Calculated properties

Calculations on orthorhombic Zr3Cu4Si4 (space group #71) (r2SCAN structure, axes a < b < c) with HSE06 + Boltzmann transport with a constant relaxation time (remark: the same calculation in r2SCAN missed its lab check on Hall coefficients for a constant mean free path) yield an initial slope dρ_H/dB of the ordinary Hall resistivity for B ∥ a at 295 K (negative if electron-like) of -0.161 ×10⁻¹⁰ m³/C, an initial slope dρ_H/dB of the ordinary Hall resistivity for B ∥ b at 295 K (negative if electron-like) of 4.28 ×10⁻¹⁰ m³/C, a RH (ordinary, B → 0, B ∥ c, T = 295 K, negative if electron-like) of 8.89 ×10⁻¹⁰ m³/C and an orientation-averaged normal Hall coefficient at 295 K (low field, negative for n-type conduction) of 4.34 ×10⁻¹⁰ m³/C.

Calculations on the gas-phase dissociation SnH(OMe)3⁺ → Sn(OMe)3 + H⁺ with ωB97M-V//ωB97X-D3(BJ) (remark: not checked against measurements) yield a ΔE of dissociation at 0 K of 7.27 eV.

Calculations on the gas-phase reaction HfCp2Cl2 + Si(OH)2(OSiH3)2 → Hf(OSi(OH)(OSiH3)2)Cp2Cl + HCl (second reactant: a molecular model of a geminal silanol; surface modeled: silica) with transition-state theory with Eckart tunneling on r²SCAN-D4//ωB97X-D3(BJ) (remark: not checked against measurements; overstated, as the saddle lies below the reactants) yield a log₁₀ of the rate coefficient in cm³ molecule⁻¹ s⁻¹ at 100 °C in the high-pressure limit of -16.6, a log₁₀ of the rate coefficient in cm³ molecule⁻¹ s⁻¹ at 200 °C in the high-pressure limit of -17.0, a log₁₀ of the rate coefficient in cm³ molecule⁻¹ s⁻¹ at 300 °C in the high-pressure limit of -17.1 and a log₁₀ of the rate coefficient in cm³ molecule⁻¹ s⁻¹ at 400 °C in the high-pressure limit of -17.3.

With ωB97M-V/SMD//B3LYP-D4 with 12 explicit outer waters plus a DLPNO-CCSD(T) correction found without them, we obtain for the aqueous half-reaction [SnCl2(OH)2(H2O)2] + 2 H⁺ + 2 e⁻ ⇌ [SnCl2(H2O)2] + 2 H2O (remark: the method's mean absolute error on like measurements is 0.09 V) a standard-state reduction potential referenced to SHE of 0.08 V.

Calculations on the C6H6 adsorbate on Ru(10-15) with r²SCAN+rVV10//rev-vdW-DF2 (remark: the same calculation in rev-vdW-DF2 missed its lab check on binding energies) yield a free energy of adsorption with harmonic vibrational contributions at 200 °C and 10 Pa of -1.69 eV, a free energy of adsorption with harmonic vibrational contributions at 300 °C and 10 Pa of -1.44 eV and a free energy of adsorption with harmonic vibrational contributions at 400 °C and 10 Pa of -1.20 eV.

Calculations on HfBr4(ads) on clean Co(0001) (coverage 1.19 per nm², intact) with vdW-DF2 yield a shortest Hf-Co bond length between adsorbate and surface of 2.40 Å.

With RPBE//rev-vdW-DF2, we obtain for N(CH3)2 adsorbed on the Co/Si termination of CoSi(100) (remark: the same calculation in rev-vdW-DF2 missed its lab check) an E_form (ref. CH4(g), NH3(g), H2(g)) of 1.93 eV.

With transition-state theory on ωB97M-V//r²SCAN+rVV10, we obtain for tricarbonyl(2,3-dimethylbutadiene)ruthenium adsorbed on a-HfO2 slab with 6.7 surface OH per nm² (1.19 nm² cell, gas at 10 Pa) (remark: not checked against measurements; one patch of a glass that a learned potential made) a base-10 logarithm of the equilibrium fractional coverage of the intact adsorbate at 250 °C, without reactions of -3.9.